Relaxed structures from a DFT study of these cases:
- a layer of atomic N on the Si-terminated MnP-type RhSi(011) surface; axes b < a < c, 10.1 N atoms/nm²
- subsurface interstitial N under the Si-terminated MnP-type RhSi(011) surface; axes b < a < c

They can include metastable forms, forms that only their symmetry keeps from distorting, and reference structures, such as a clean host or a free molecule. Many lattices were held, and may come from another functional. Learned potentials proposed many of the starting structures, and made any amorphous part.

A slab (8 N, 32 Rh and 32 Si atoms), relaxed in rev-vdW-DF2 with the first 20 atoms held:
72
Lattice="9.0261 0 0 -2.1576 8.7645 0 0 0 23.6" pbc="T T F"
Si 0.008 1.305 5.5
Si 6.682 4.062 5.5
Si 3.442 5.688 5.5
Si 1.09 8.444 5.5
Rh -0.078 3.615 6.226
Rh 4.418 3.594 6.226
Rh -1.174 7.976 6.226
Rh 3.356 7.998 6.226
Rh 2.271 1.739 6.491
Rh 6.801 1.761 6.491
Rh 1.209 6.143 6.491
Rh 5.705 6.121 6.491
Si 4.537 1.292 7.217
Si 2.185 4.05 7.217
Si -1.054 5.675 7.217
Si 5.619 8.432 7.217
Si 1.077 0.468 8.293
Si 7.751 3.225 8.293
Si 4.511 4.85 8.293
Si 2.159 7.607 8.293
Rh 5.503 2.73 9.043
Rh -0.082 7.112 9.047
Rh 1.018 2.771 9.069
Rh 4.458 7.139 9.065
Rh 3.346 0.87 9.297
Rh 7.9 0.912 9.288
Rh 2.311 5.302 9.326
Rh 6.79 5.264 9.311
Si 5.625 0.431 9.966
Si 3.257 3.18 10.011
Si 0.052 4.864 10.016
Si 6.703 7.565 10.018
Si 5.56 4.069 11.042
Si -0.22 2.385 11.079
Si 3.226 6.749 11.109
Si -0.007 8.362 11.099
Rh 6.521 1.948 11.73
Rh 2.03 1.964 11.84
Rh 5.491 6.337 11.943
Rh 4.398 0.028 11.984
Rh 8.986 0.072 12.014
Rh 3.395 4.477 12.042
Rh 7.825 4.464 12.023
Rh 0.95 6.312 11.969
Si 4.281 2.337 12.719
Si 4.575 8.423 12.681
Si 1.123 4.011 12.764
Si -1.271 6.784 12.892
Si 6.576 3.223 13.76
Si 0.904 1.558 14.09
Si 4.341 6.061 14.179
Si 0.978 7.48 14.23
Rh 7.625 1.104 14.289
Rh 3.211 1.096 14.364
Rh 2.144 5.269 14.48
Rh 3.157 8.198 14.474
Rh -0.314 3.669 14.58
Rh 6.737 5.489 14.614
Rh 4.417 3.663 14.661
Rh -1.329 8.107 14.832
N 6.141 2.422 15.265
N 1.009 2.468 15.6
N 5.298 6.515 15.632
N 0.244 7.36 15.863
Si 5.103 8.226 15.933
Si 5.015 1.385 16.055
N -1.036 4.843 16.06
Si 2.321 3.42 16.154
Si 0.438 5.695 16.236
N 3.744 2.512 16.467
N 3.607 8.72 16.671
N 1.888 4.972 16.764

A slab (8 N, 32 Rh and 32 Si atoms), relaxed in rev-vdW-DF2 with the first 20 atoms held:
72
Lattice="9.0261 0 0 -2.1576 8.7645 0 0 0 23.6" pbc="T T F"
Si 0.008 1.305 5.5
Si 6.682 4.062 5.5
Si 3.442 5.688 5.5
Si 1.09 8.444 5.5
Rh -0.078 3.615 6.226
Rh 4.418 3.594 6.226
Rh -1.174 7.976 6.226
Rh 3.356 7.998 6.226
Rh 2.271 1.739 6.491
Rh 6.801 1.761 6.491
Rh 1.209 6.143 6.491
Rh 5.705 6.121 6.491
Si 4.537 1.292 7.217
Si 2.185 4.05 7.217
Si -1.054 5.675 7.217
Si 5.619 8.432 7.217
Si 1.077 0.468 8.293
Si 7.751 3.225 8.293
Si 4.511 4.85 8.293
Si 2.159 7.607 8.293
Rh 5.495 2.738 9.038
Rh 1.025 2.765 9.026
Rh -0.084 7.116 9.057
Rh 4.458 7.147 9.061
Rh 3.348 0.883 9.301
Rh 7.904 0.912 9.305
Rh 2.309 5.298 9.301
Rh 6.78 5.263 9.274
Si 5.635 0.453 10.007
Si 3.258 3.184 10.019
Si 0.053 4.822 9.966
Si 6.707 7.575 10.005
Si -0.183 2.394 11.065
Si 5.578 3.991 11.095
Si 3.213 6.761 11.081
Si 0.005 8.409 11.089
Rh 6.576 1.926 11.841
Rh 5.47 6.33 11.805
Rh 2.026 1.945 11.886
Rh 0.967 6.306 11.852
Rh 4.428 0.049 12.047
Rh 7.88 4.436 11.958
Rh 8.97 0.074 12.086
Rh 3.336 4.441 12.056
Si -1.266 6.714 12.744
Si 4.325 2.302 12.812
Si 1.043 4.027 12.942
Si 4.521 8.395 12.862
Si 0.863 1.511 13.936
Si 7.109 3.13 13.918
Si 4.355 5.831 13.885
Si 1.175 7.511 13.942
Rh 6.697 5.368 14.32
Rh 7.707 0.865 14.603
Rh 3.414 0.987 14.614
Rh 4.49 3.652 14.638
Rh 2.105 5.353 14.621
Rh -1.243 8.016 14.701
Rh 3.366 7.824 14.871
Rh 0.15 3.667 15.208
N 6.226 2.566 15.308
N 1.517 2.028 15.448
N 0.514 6.798 15.401
N 4.834 6.421 15.48
Si 5.394 1.286 16.075
Si 2.774 2.981 16.15
Si -0.821 5.911 16.056
Si 5.745 7.697 16.16
N 1.843 4.448 16.409
N 6.649 0.133 16.494
N 3.916 1.816 16.758
N -1.743 7.257 16.756

A slab (8 N, 32 Rh and 32 Si atoms), relaxed in rev-vdW-DF2 with the first 20 atoms held:
72
Lattice="9.0261 0 0 -2.1576 8.7645 0 0 0 23.6" pbc="T T F"
Si 0.008 1.305 5.5
Si 6.682 4.062 5.5
Si 3.442 5.688 5.5
Si 1.09 8.444 5.5
Rh -0.078 3.615 6.226
Rh 4.418 3.594 6.226
Rh -1.174 7.976 6.226
Rh 3.356 7.998 6.226
Rh 2.271 1.739 6.491
Rh 6.801 1.761 6.491
Rh 1.209 6.143 6.491
Rh 5.705 6.121 6.491
Si 4.537 1.292 7.217
Si 2.185 4.05 7.217
Si -1.054 5.675 7.217
Si 5.619 8.432 7.217
Si 1.077 0.468 8.293
Si 7.751 3.225 8.293
Si 4.511 4.85 8.293
Si 2.159 7.607 8.293
Rh 5.479 2.739 9.025
Rh 1.024 2.748 9.107
Rh -0.087 7.134 9.108
Rh 4.451 7.164 9.064
Rh 3.346 0.864 9.278
Rh 7.891 0.922 9.26
Rh 2.318 5.301 9.259
Rh 6.784 5.277 9.251
Si 0.07 4.837 9.95
Si 5.614 0.429 9.968
Si 3.236 3.167 10.017
Si 6.728 7.624 10.039
Si 5.581 4.066 11.037
Si -0.18 2.26 11.146
Si 3.253 6.771 11.144
Si 0.071 8.348 11.212
Rh 6.505 1.896 11.621
Rh 5.532 6.397 11.689
Rh 1.033 6.174 11.771
Rh 2.112 1.944 11.858
Rh 7.85 4.372 11.862
Rh 3.372 4.515 11.953
Rh 4.456 0.038 12.097
Rh 0.047 0.062 12.244
Si 4.301 2.365 12.724
Si -1.236 6.492 12.813
Si 1.144 4.013 12.873
Si 4.647 8.474 12.913
Rh 5.705 4.012 13.522
Rh 8.161 2.401 13.682
Rh 0.197 7.958 13.877
Rh 5.965 6.617 14.253
Rh 2.816 5.972 14.43
Si 0.899 1.137 14.492
Si 2.543 8.321 14.457
Rh 3.245 1.696 14.647
Si 6.123 2.339 15.134
Rh 1.281 3.509 15.115
Rh 7.285 0.316 15.253
Si 0.766 6.034 15.406
N 5.146 0.91 15.467
Si 7.011 4.858 15.631
N -0.316 4.72 15.67
Si 4.247 4.311 15.837
N 0.193 0.465 15.956
N 2.998 3.151 15.952
Si -1.292 7.691 16.065
N 5.861 3.673 16.306
N 0.349 7.445 16.268
N 3.769 5.833 16.43
N 6.594 6.421 16.457
Si 4.903 7.09 16.466

A slab (8 N, 32 Rh and 32 Si atoms), relaxed in rev-vdW-DF2 with the first 20 atoms held:
72
Lattice="9.0261 0 0 -2.1576 8.7645 0 0 0 23.6" pbc="T T F"
Si 0.008 1.305 5.5
Si 6.682 4.062 5.5
Si 3.442 5.688 5.5
Si 1.09 8.444 5.5
Rh -0.078 3.615 6.226
Rh 4.418 3.594 6.226
Rh -1.174 7.976 6.226
Rh 3.356 7.998 6.226
Rh 2.271 1.739 6.491
Rh 6.801 1.761 6.491
Rh 1.209 6.143 6.491
Rh 5.705 6.121 6.491
Si 4.537 1.292 7.217
Si 2.185 4.05 7.217
Si -1.054 5.675 7.217
Si 5.619 8.432 7.217
Si 1.077 0.468 8.293
Si 7.751 3.225 8.293
Si 4.511 4.85 8.293
Si 2.159 7.607 8.293
Rh 5.507 2.738 9.063
Rh 1.026 2.772 9.055
Rh -0.096 7.123 9.06
Rh 4.46 7.146 9.054
Rh 3.359 0.875 9.281
Rh 7.904 0.924 9.285
Rh 2.311 5.312 9.288
Rh 6.785 5.267 9.312
Si 5.651 0.446 9.971
Si 3.254 3.188 10.011
Si 0.056 4.835 9.996
Si 6.669 7.567 10.015
Si -0.188 2.398 11.108
Si 5.575 4.07 11.084
Si 3.243 6.771 11.1
Si -0.012 8.43 11.084
Rh 6.566 1.936 11.795
Rh 2.049 1.982 11.788
Rh 0.953 6.317 11.842
Rh 4.431 0.047 11.972
Rh 8.927 0.113 11.976
Rh 3.325 4.509 11.996
Rh 7.872 4.451 12.023
Rh 5.464 6.343 11.966
Si 4.321 2.39 12.643
Si -1.268 6.729 12.7
Si 1.104 3.975 12.931
Si 4.499 8.429 12.86
Si 6.739 3.215 13.835
Si 0.955 7.607 13.888
Rh 3.133 1.162 14.203
Si 4.34 6.128 14.217
Rh 4.417 3.769 14.523
Rh 2.151 5.422 14.514
Rh 6.779 5.49 14.509
Rh -1.445 8.249 14.468
Rh 7.485 1.073 14.569
Si 0.934 1.766 14.588
Rh 3.094 8.159 14.838
Rh -0.191 3.771 14.914
N 6.009 2.646 15.335
N 5.357 6.466 15.611
N 1.332 7.03 15.584
N -0.851 5.309 15.939
N 1.229 2.722 16.082
Si 2.96 2.651 16.092
Si -0.329 6.923 16.123
Si 5.356 1.321 16.226
Si 5.913 7.968 16.234
N 6.833 0.364 16.513
N -1.47 8.027 16.765
N 3.949 1.707 17.091

A slab (8 N, 32 Rh and 32 Si atoms), relaxed in rev-vdW-DF2 with the first 20 atoms held:
72
Lattice="9.0261 0 0 -2.1576 8.7645 0 0 0 23.6" pbc="T T F"
Si 0.008 1.305 5.5
Si 6.682 4.062 5.5
Si 3.442 5.688 5.5
Si 1.09 8.444 5.5
Rh -0.078 3.615 6.226
Rh 4.418 3.594 6.226
Rh -1.174 7.976 6.226
Rh 3.356 7.998 6.226
Rh 2.271 1.739 6.491
Rh 6.801 1.761 6.491
Rh 1.209 6.143 6.491
Rh 5.705 6.121 6.491
Si 4.537 1.292 7.217
Si 2.185 4.05 7.217
Si -1.054 5.675 7.217
Si 5.619 8.432 7.217
Si 1.077 0.468 8.293
Si 7.751 3.225 8.293
Si 4.511 4.85 8.293
Si 2.159 7.607 8.293
Rh 5.504 2.736 9.031
Rh 1.004 2.773 9.029
Rh -0.092 7.123 9.082
Rh 4.46 7.148 9.061
Rh 3.348 0.878 9.265
Rh 7.898 0.914 9.306
Rh 2.307 5.303 9.251
Rh 6.785 5.265 9.291
Si 5.63 0.458 9.995
Si 3.262 3.193 9.963
Si 0.046 4.836 9.994
Si 6.7 7.585 10.044
Si -0.225 2.378 11.094
Si 5.591 4.012 11.069
Si 3.23 6.751 11.08
Si 0.007 8.398 11.163
Rh 2.038 1.982 11.696
Rh 0.941 6.26 11.751
Rh 5.499 6.315 11.831
Rh 6.566 1.917 11.874
Rh 4.458 0.005 11.983
Rh 7.852 4.426 12.023
Rh 3.295 4.493 12.017
Rh 8.953 0.108 12.075
Si 4.293 2.325 12.582
Si 1.061 3.957 12.805
Si -1.19 6.713 12.793
Si 4.524 8.373 12.857
Si 4.198 5.817 13.864
Si 6.764 3.173 13.955
Rh 2.894 1.119 14.106
Rh 6.558 5.458 14.389
Rh 1.873 5.573 14.379
Rh 4.329 3.576 14.489
Si 0.703 1.722 14.589
Rh -1.464 8.136 14.63
Rh 7.454 0.997 14.665
Rh -0.143 3.879 14.842
Rh 3.434 7.748 14.881
Si 0.813 7.609 15.057
N 5.894 2.379 15.274
N 4.982 6.446 15.411
N 4.051 0.118 15.523
N 1.126 2.767 16.004
Si 2.838 2.595 16.095
Si -1.026 6.181 16.104
N 0.722 6.187 16.093
Si 5.698 7.802 16.236
Si 5.095 1.288 16.359
N 6.556 0.177 16.482
N -1.812 7.476 16.942
N 3.943 2.166 17.273

A slab (8 N, 32 Rh and 32 Si atoms), relaxed in rev-vdW-DF2 with the first 20 atoms held:
72
Lattice="9.0261 0 0 -2.1576 8.7645 0 0 0 23.6" pbc="T T F"
Si 0.008 1.305 5.5
Si 6.682 4.062 5.5
Si 3.442 5.688 5.5
Si 1.09 8.444 5.5
Rh -0.078 3.615 6.226
Rh 4.418 3.594 6.226
Rh -1.174 7.976 6.226
Rh 3.356 7.998 6.226
Rh 2.271 1.739 6.491
Rh 6.801 1.761 6.491
Rh 1.209 6.143 6.491
Rh 5.705 6.121 6.491
Si 4.537 1.292 7.217
Si 2.185 4.05 7.217
Si -1.054 5.675 7.217
Si 5.619 8.432 7.217
Si 1.077 0.468 8.293
Si 7.751 3.225 8.293
Si 4.511 4.85 8.293
Si 2.159 7.607 8.293
Rh 1.025 2.763 9.039
Rh 4.458 7.147 9.043
Rh 5.495 2.733 9.056
Rh -0.083 7.122 9.072
Rh 3.352 0.872 9.325
Rh 7.903 0.924 9.294
Rh 2.303 5.299 9.309
Rh 6.796 5.261 9.288
Si 5.642 0.45 10.006
Si 3.236 3.169 10.017
Si 0.054 4.832 10.006
Si 6.708 7.585 9.976
Si -0.157 2.396 11.091
Si 5.591 4.023 11.07
Si 3.184 6.775 11.054
Si 0.006 8.408 11.121
Rh 5.465 6.345 11.742
Rh 6.568 1.928 11.821
Rh 0.957 6.3 11.939
Rh 4.425 0.015 12.026
Rh 8.94 0.118 11.996
Rh 2.041 1.94 11.983
Rh 7.889 4.42 12.016
Rh 3.331 4.466 12.028
Si 4.324 2.307 12.74
Si -1.281 6.715 12.689
Si 4.543 8.449 12.805
Si 1.066 3.989 12.909
Si 4.26 5.942 13.767
Si 6.691 3.198 13.891
Si 0.9 7.466 14.168
Si 0.923 1.621 14.291
Rh 6.567 5.473 14.292
Rh 3.344 1.004 14.472
Rh -1.533 8.142 14.49
Rh 7.486 1.068 14.585
Rh 4.376 3.744 14.563
Rh 2.114 5.236 14.668
Rh 3.292 7.879 14.705
Rh -0.219 3.697 14.857
N 4.916 6.515 15.313
N 5.96 2.573 15.402
N 0.787 6.434 15.631
N 0.905 2.37 15.915
Si -0.923 6.214 15.903
Si 5.224 1.199 16.124
N 3.086 4.185 16.069
Si 5.694 7.8 16.137
Si 2.583 2.556 16.235
N 6.595 0.178 16.493
N -1.77 7.465 16.75
N 3.659 1.352 16.79

A slab (8 N, 32 Rh and 32 Si atoms), relaxed in rev-vdW-DF2 with the first 20 atoms held:
72
Lattice="9.0261 0 0 -2.1576 8.7645 0 0 0 23.6" pbc="T T F"
Si 0.008 1.305 5.5
Si 6.682 4.062 5.5
Si 3.442 5.688 5.5
Si 1.09 8.444 5.5
Rh -0.078 3.615 6.226
Rh 4.418 3.594 6.226
Rh -1.174 7.976 6.226
Rh 3.356 7.998 6.226
Rh 2.271 1.739 6.491
Rh 6.801 1.761 6.491
Rh 1.209 6.143 6.491
Rh 5.705 6.121 6.491
Si 4.537 1.292 7.217
Si 2.185 4.05 7.217
Si -1.054 5.675 7.217
Si 5.619 8.432 7.217
Si 1.077 0.468 8.293
Si 7.751 3.225 8.293
Si 4.511 4.85 8.293
Si 2.159 7.607 8.293
Rh 0.979 2.794 9.017
Rh -0.094 7.098 8.996
Rh 5.512 2.719 9.073
Rh 4.444 7.134 9.084
Rh 3.356 0.868 9.216
Rh 7.904 0.895 9.295
Rh 6.78 5.249 9.286
Rh 2.281 5.304 9.321
Si 3.312 3.232 9.937
Si 5.596 0.411 10.048
Si 6.714 7.538 9.982
Si 0.016 4.864 10.124
Si 0.084 8.291 11.033
Si -0.265 2.415 11.102
Si 3.243 6.71 11.122
Si 5.635 3.994 11.161
Rh 2.076 1.914 11.496
Rh 6.489 1.84 11.764
Rh 5.536 6.315 11.871
Rh -0.021 0.09 11.985
Rh 0.992 6.235 12.039
Rh 3.374 4.461 12.086
Rh 7.907 4.359 12.212
Rh 2.277 8.652 12.195
Si 4.141 2.147 12.605
Si -1.174 6.779 12.778
Si 4.616 8.388 12.824
Si 1.175 3.96 13.034
Si 1.291 1.471 13.597
Rh 5.317 3.516 13.952
Si 4.351 5.75 14.043
Rh 7.791 1.405 14.17
Si 1.002 7.592 14.323
Rh 6.725 5.71 14.461
Rh -1.454 8.324 14.616
Rh 3.5 1.181 14.664
Rh 2.17 5.385 14.684
Si 7.929 3.802 14.845
Rh 3.414 8.057 14.778
Rh 1.021 2.931 15.279
N 6.653 2.727 15.378
N 4.985 6.689 15.41
Si 3.449 3.466 15.537
N 0.831 6.532 15.764
Si 5.613 1.561 16.12
Si -0.864 6.545 16.099
Si 5.658 8.098 16.163
N 4.114 2.247 16.604
N 6.399 0.167 16.698
N -1.774 7.844 16.804
N 0.825 2.436 17.286
N 0.711 2.037 18.327

A slab (8 N, 32 Rh and 32 Si atoms), relaxed in rev-vdW-DF2 with the first 20 atoms held:
72
Lattice="9.0261 0 0 -2.1576 8.7645 0 0 0 23.6" pbc="T T F"
Si 0.008 1.305 5.5
Si 6.682 4.062 5.5
Si 3.442 5.688 5.5
Si 1.09 8.444 5.5
Rh -0.078 3.615 6.226
Rh 4.418 3.594 6.226
Rh -1.174 7.976 6.226
Rh 3.356 7.998 6.226
Rh 2.271 1.739 6.491
Rh 6.801 1.761 6.491
Rh 1.209 6.143 6.491
Rh 5.705 6.121 6.491
Si 4.537 1.292 7.217
Si 2.185 4.05 7.217
Si -1.054 5.675 7.217
Si 5.619 8.432 7.217
Si 1.077 0.468 8.293
Si 7.751 3.225 8.293
Si 4.511 4.85 8.293
Si 2.159 7.607 8.293
Rh 1.033 2.762 9.042
Rh -0.1 7.13 9.034
Rh 4.464 7.152 9.033
Rh 5.502 2.737 9.061
Rh 3.351 0.892 9.306
Rh 7.914 0.923 9.301
Rh 2.311 5.301 9.26
Rh 6.778 5.263 9.289
Si 0.047 4.803 9.936
Si 5.651 0.45 9.991
Si 6.695 7.573 10.012
Si 3.25 3.2 10.062
Si -0.148 2.399 11.108
Si 5.595 3.999 11.108
Si 3.264 6.74 11.059
Si -0.001 8.443 11.1
Rh 0.958 6.297 11.684
Rh 6.586 1.91 11.843
Rh 5.486 6.326 11.856
Rh 4.427 0.018 12.007
Rh 8.956 0.11 12.02
Rh 2.053 1.951 11.995
Rh 7.895 4.442 11.979
Rh 3.382 4.447 12.121
Si -1.231 6.717 12.708
Si 4.343 2.271 12.799
Si 1.103 4.103 12.943
Si 4.538 8.398 12.899
Si 1.694 7.089 13.757
Si 6.942 3.195 13.909
Si 4.452 5.818 13.992
Si 1.048 1.723 14.201
Rh 6.866 5.464 14.471
Rh -1.422 8.237 14.503
Rh 7.663 1.065 14.609
Rh 3.639 0.8 14.652
Rh 4.633 3.58 14.655
Rh 2.287 5.093 14.862
N 0.539 7.733 14.892
Rh -0.015 3.706 15.045
Rh 3.596 7.805 15.001
N 6.24 2.529 15.457
N 5.188 6.448 15.513
N 1.415 2.449 15.803
Si -0.358 6.579 15.927
Si 3.104 2.603 16.137
N 0.746 5.281 16.116
Si 5.977 7.797 16.24
Si 5.516 1.195 16.279
N 6.903 0.18 16.619
N -1.455 7.603 16.787
N 3.997 1.438 17.034

A slab (8 N, 32 Rh and 32 Si atoms), relaxed in rev-vdW-DF2 with the first 20 atoms held:
72
Lattice="9.0261 0 0 -2.1576 8.7645 0 0 0 23.6" pbc="T T F"
Si 0.008 1.305 5.5
Si 6.682 4.062 5.5
Si 3.442 5.688 5.5
Si 1.09 8.444 5.5
Rh -0.078 3.615 6.226
Rh 4.418 3.594 6.226
Rh -1.174 7.976 6.226
Rh 3.356 7.998 6.226
Rh 2.271 1.739 6.491
Rh 6.801 1.761 6.491
Rh 1.209 6.143 6.491
Rh 5.705 6.121 6.491
Si 4.537 1.292 7.217
Si 2.185 4.05 7.217
Si -1.054 5.675 7.217
Si 5.619 8.432 7.217
Si 1.077 0.468 8.293
Si 7.751 3.225 8.293
Si 4.511 4.85 8.293
Si 2.159 7.607 8.293
Rh -0.095 7.109 9.026
Rh 4.444 7.146 9.045
Rh 5.505 2.734 9.065
Rh 1.003 2.776 9.109
Rh 3.36 0.872 9.263
Rh 7.906 0.93 9.273
Rh 2.29 5.3 9.288
Rh 6.767 5.264 9.252
Si 6.682 7.569 9.941
Si 5.655 0.468 10.028
Si 3.256 3.176 9.98
Si 0.036 4.816 10.017
Si 0.019 8.392 11.034
Si 5.534 4.039 11.083
Si 3.169 6.768 11.058
Si -0.147 2.489 11.354
Rh 2.213 1.856 11.744
Rh 0.905 6.318 11.822
Rh 5.413 6.383 11.757
Rh 8.952 0.121 11.887
Rh 6.589 1.959 11.881
Rh 4.45 0.007 12.043
Rh 3.292 4.475 11.993
Rh 7.733 4.572 11.957
Si 4.346 2.352 12.723
Si -1.296 6.823 12.683
Si 4.551 8.443 12.807
N 0.857 2.739 12.983
Si 0.761 4.465 13.308
Si 4.153 5.92 13.822
Si 6.902 3.353 13.993
Si 0.899 7.552 14.139
Rh 6.5 5.609 14.27
Rh 3.232 1.087 14.375
Si 0.763 1.781 14.504
Rh 4.384 3.743 14.545
Rh -1.555 8.259 14.479
Rh 7.419 1.094 14.583
Rh 3.246 7.915 14.75
Rh 2.063 5.387 14.913
N 5.994 2.653 15.351
Rh -0.344 4.108 15.432
N 4.792 6.56 15.393
N 0.779 6.722 15.73
Si -0.939 6.361 15.949
Si 5.157 1.316 16.042
N 1.003 2.73 15.992
Si 2.734 2.866 15.973
Si 5.647 7.87 16.115
N 6.536 0.271 16.421
N 3.634 1.609 16.75
N -1.848 7.563 16.791

A slab (8 N, 32 Rh and 32 Si atoms), relaxed in rev-vdW-DF2 with the first 20 atoms held:
72
Lattice="9.0261 0 0 -2.1576 8.7645 0 0 0 23.6" pbc="T T F"
Si 0.008 1.305 5.5
Si 6.682 4.062 5.5
Si 3.442 5.688 5.5
Si 1.09 8.444 5.5
Rh -0.078 3.615 6.226
Rh 4.418 3.594 6.226
Rh -1.174 7.976 6.226
Rh 3.356 7.998 6.226
Rh 2.271 1.739 6.491
Rh 6.801 1.761 6.491
Rh 1.209 6.143 6.491
Rh 5.705 6.121 6.491
Si 4.537 1.292 7.217
Si 2.185 4.05 7.217
Si -1.054 5.675 7.217
Si 5.619 8.432 7.217
Si 1.077 0.468 8.293
Si 7.751 3.225 8.293
Si 4.511 4.85 8.293
Si 2.159 7.607 8.293
Rh 1.026 2.772 9.021
Rh 5.507 2.745 9.081
Rh -0.099 7.119 9.055
Rh 4.454 7.139 9.063
Rh 3.373 0.867 9.31
Rh 7.889 0.928 9.275
Rh 2.289 5.31 9.298
Rh 6.79 5.253 9.3
Si 5.657 0.467 10.022
Si 3.277 3.207 10.004
Si 0.05 4.84 10.041
Si 6.673 7.553 9.977
Si -0.245 2.398 11.052
Si 5.605 4.018 11.141
Si 3.197 6.759 11.076
Si -0.005 8.382 11.084
Rh 1.996 1.925 11.613
Rh 8.909 0.081 11.923
Rh 6.588 1.91 11.919
Rh 0.951 6.318 11.932
Rh 5.44 6.327 11.881
Rh 4.415 0.04 12.007
Rh 3.295 4.495 12.042
Rh 7.923 4.397 12.074
Si 4.374 2.408 12.717
Si -1.296 6.719 12.679
Si 4.495 8.384 12.821
Si 1.069 4.075 13.154
N 1.325 2.371 13.488
Si 4.195 6.039 14.046
Si 0.736 7.647 14.035
Rh 2.934 1.238 14.131
Si 7.137 3.245 14.2
Rh 6.628 5.473 14.354
Rh -1.635 8.181 14.49
Rh 7.324 0.951 14.627
Rh 4.346 3.703 14.628
Rh 2.045 5.49 14.636
Rh 2.937 8.167 14.668
Si 0.52 1.716 14.909
N 5.962 2.615 15.387
N 5.113 6.243 15.524
Rh -0.123 4.109 15.569
N 0.892 6.792 15.61
Si -0.81 6.385 15.978
Si 5.26 1.266 16.234
Si 2.866 2.447 16.161
Si 5.677 7.715 16.207
N 1.137 2.675 16.283
N 6.603 0.133 16.464
N -1.725 7.619 16.777
N 3.926 1.648 17.197

A slab (8 N, 32 Rh and 32 Si atoms), relaxed in rev-vdW-DF2 with the first 20 atoms held:
72
Lattice="9.0261 0 0 -2.1576 8.7645 0 0 0 23.6" pbc="T T F"
Si 0.008 1.305 5.5
Si 6.682 4.062 5.5
Si 3.442 5.688 5.5
Si 1.09 8.444 5.5
Rh -0.078 3.615 6.226
Rh 4.418 3.594 6.226
Rh -1.174 7.976 6.226
Rh 3.356 7.998 6.226
Rh 2.271 1.739 6.491
Rh 6.801 1.761 6.491
Rh 1.209 6.143 6.491
Rh 5.705 6.121 6.491
Si 4.537 1.292 7.217
Si 2.185 4.05 7.217
Si -1.054 5.675 7.217
Si 5.619 8.432 7.217
Si 1.077 0.468 8.293
Si 7.751 3.225 8.293
Si 4.511 4.85 8.293
Si 2.159 7.607 8.293
Rh 1.035 2.761 9.044
Rh -0.099 7.117 9.044
Rh 4.448 7.142 9.046
Rh 5.497 2.751 9.073
Rh 3.363 0.869 9.295
Rh 7.894 0.931 9.29
Rh 6.794 5.249 9.28
Rh 2.282 5.307 9.308
Si 5.656 0.482 9.994
Si 3.263 3.191 10.036
Si 6.686 7.553 9.963
Si 0.053 4.846 10.06
Si -0.199 2.386 11.083
Si 5.608 4.005 11.132
Si 3.173 6.757 11.056
Si 0.021 8.341 11.091
Rh 2.057 1.864 11.72
Rh 5.438 6.323 11.77
Rh 4.407 0.059 11.936
Rh 8.923 0.07 11.931
Rh 6.583 1.93 11.952
Rh 0.975 6.326 12.047
Rh -1.073 4.385 12.063
Rh 3.289 4.482 12.084
Si -1.293 6.72 12.686
Si 4.543 8.385 12.738
Si 4.363 2.415 12.792
Si 1.036 4.011 13.183
N 1.343 2.318 13.563
Si 4.069 6.026 13.902
Si 6.862 3.154 14.163
Rh 6.533 5.418 14.215
Rh 3.023 1.202 14.33
Si 0.622 7.604 14.251
Rh 2.917 8.063 14.404
Rh -1.77 8.089 14.544
Rh 7.273 0.883 14.646
Rh 4.297 3.767 14.732
Rh 1.925 5.427 14.728
Si 0.477 1.623 14.918
N 4.943 5.963 15.434
N 5.886 2.523 15.528
Rh -0.329 3.995 15.461
N 0.648 6.602 15.723
Si 5.068 1.075 16.02
Si -1.054 6.198 15.975
Si 5.444 7.467 16.132
Si 2.69 2.75 16.15
N 0.951 2.661 16.279
N 4.172 8.627 16.327
N 3.493 1.295 16.65
N 7.029 7.39 16.802

A slab (8 N, 32 Rh and 32 Si atoms), relaxed in rev-vdW-DF2 with the first 20 atoms held:
72
Lattice="9.0261 0 0 -2.1576 8.7645 0 0 0 23.6" pbc="T T F"
Si 0.008 1.305 5.5
Si 6.682 4.062 5.5
Si 3.442 5.688 5.5
Si 1.09 8.444 5.5
Rh -0.078 3.615 6.226
Rh 4.418 3.594 6.226
Rh -1.174 7.976 6.226
Rh 3.356 7.998 6.226
Rh 2.271 1.739 6.491
Rh 6.801 1.761 6.491
Rh 1.209 6.143 6.491
Rh 5.705 6.121 6.491
Si 4.537 1.292 7.217
Si 2.185 4.05 7.217
Si -1.054 5.675 7.217
Si 5.619 8.432 7.217
Si 1.077 0.468 8.293
Si 7.751 3.225 8.293
Si 4.511 4.85 8.293
Si 2.159 7.607 8.293
Rh 4.446 7.16 9.032
Rh 5.493 2.741 9.052
Rh 1.012 2.767 9.076
Rh -0.103 7.128 9.056
Rh 2.304 5.308 9.247
Rh 6.774 5.258 9.244
Rh 3.36 0.873 9.295
Rh 7.913 0.912 9.286
Si 5.655 0.452 10.04
Si 3.246 3.189 10.004
Si 0.025 4.826 9.982
Si 6.672 7.554 10.046
Si 5.698 3.939 11.137
Si 3.325 6.721 11.064
Si 0.054 8.425 11.107
Si -0.176 2.367 11.156
Rh 1.011 6.245 11.701
Rh 6.601 1.751 11.81
Rh 5.609 6.241 11.803
Rh 2.095 1.942 11.946
Rh -0.027 0.108 12.022
Rh 3.433 4.393 12.011
Rh 7.88 4.402 12.034
Rh 2.244 8.727 12.007
Si -1.188 6.71 12.623
Si 4.345 2.265 12.652
Si 1.16 4.107 12.732
Si 4.871 8.564 13.343
Rh 3.382 6.608 13.46
Rh 5.69 3.85 13.8
Rh -0.003 8.355 13.792
Si 1.513 2.06 14.407
N 0.619 3.696 14.352
Rh 5.143 0.985 14.482
Rh 7.093 6.037 14.674
Si 7.913 3.692 14.763
Rh 8.878 0.463 14.89
Si 1.959 7.683 14.917
Si 4.623 5.416 15.221
Rh 2.274 4.799 15.295
N 2.7 2.84 15.425
Si 4.38 2.949 15.586
Rh 4.409 7.821 15.579
N 7.991 2.27 15.755
N 1.39 6.491 16.049
Si -0.274 7.013 15.998
N 5.66 6.273 16.372
Si 6.777 1.365 16.524
N 5.176 1.898 16.645
Si 6.43 7.702 17.035
N -0.967 7.711 17.37
N 5.132 8.754 17.398
